DFT results

TiSiO4 (P63mc), (10-10) surface, 4.8 Å film
functional: r²SCAN+rVV10
electron affinity: 5.3 eV